Calculated properties

(101) face of α-cristobalite (SiO2) bearing 4.9 single silanols (≡Si–OH) per square nanometre, reaction O-BH2* + NH3 → O-BH(NH2)* + H2 (co-reactant's ligand exchange; following O-H* + BH3 → O-BH2* + H2; the grafted B is bonded to one O of the surface), computational cell spanning 1.63 nm^2 / transition-state theory on RPBE//r²SCAN+rVV10 (remark: r2SCAN+rVV10 missed its lab check on barriers) / log10 of the rate of crossing the barrier in s⁻¹ (from the gas at 1 Torr, per free site, 300 °C) -2.1 / log10 of the rate of crossing the barrier in s⁻¹ (from the gas at 1 Torr, per free site, 400 °C) -1.7 / log10 of the rate constant of crossing the barrier in s⁻¹ (from the adsorbed state, 100 °C) -1.5 / log10 of the rate constant of crossing the barrier in s⁻¹ (from the adsorbed state, 200 °C) 1.4 / log10 of the rate constant of crossing the barrier in s⁻¹ (from the adsorbed state, 300 °C) 3.3 / log10 of the rate constant of crossing the barrier in s⁻¹ (from the adsorbed state, 400 °C) 4.6
H-terminated Ge(111) (one H per surface Ge atom), etch step (*Ge)SiCl3 + HF(g) → *GeH + SiCl3F(g) (HF breaking the last Si-Ge back bond), lateral cell size: 1.25 nm² / transition-state theory on HSE06-D3(BJ)//r²SCAN+rVV10 with a ωB97M-V cluster correction (remark: r2SCAN+rVV10 missed its lab check on barriers) / log10 of the rate of crossing the barrier in s⁻¹ (from the gas at 1 Torr, per free site, 25 °C) -26.9 / log10 of the rate of crossing the barrier in s⁻¹ (from the gas at 1 Torr, per free site, 250 °C) -14.1 / log10 of the rate of crossing the barrier in s⁻¹ (from the gas at 1 Torr, per free site, 600 °C) -7.3 / log10 of the rate constant of crossing the barrier in s⁻¹ (from the adsorbed state, 25 °C) -20.5